DFT results

r2SCAN+rVV10 gives Fm-3m MgO(100) on F-43m AlAs(110) a work of separation of 0.53 J/m², a shortest distance across of 1.88 Å and an interface dipole of -2.23 eV.

r2SCAN+rVV10 gives Fm-3m Co2FeSi(111) on P63/mmc Ta2GaC(0001) a work of separation of 5.19 J/m², a shortest distance across of 2.33 Å and a contact potential of -0.69 eV.

r2SCAN+rVV10 gives I4/mmm Pt2Si(112) on P-4m2 AlInP2(112) [zincblende (110)] (remark: this method failed a lab check: work of separation) a work of separation of 1.91 J/m².

r2SCAN+rVV10 predicts that Ti<sub>2</sub>AlN (0001)/SrTa<sub>4</sub>O<sub>11</sub> (11-20) (remark: this method failed a lab check: work of separation) has a work of separation of 2.56 J/m².

r2SCAN+rVV10 gives Pm-3m ScAl3(100) on I4/mmm Ba2ZnN2(001) (remark: this method failed a lab check: work of separation) a work of separation of 1.81 J/m².

r2SCAN+rVV10 predicts that CuAu (101) on a MnP-structured NiSi (011) substrate has a work of separation of 2.60 J/m², a work of adhesion (at most twice the metal's surface energy) of 2.60 J/m², a contact angle of 32 degrees and a spacing of 1.69 Å.

r2SCAN+rVV10 predicts that cubic C (100)/Ag<sub>2</sub>BaSnS<sub>4</sub> (001) has a work of separation of 1.37 J/m², a shortest distance across of 1.81 Å and an interface dipole of 0.63 eV.

r2SCAN+rVV10 gives CaSO<sub>4</sub> (010)/BaS (100) a work of separation of 0.29 J/m², a shortest distance across of 2.82 Å and an interface dipole of 0.23 eV.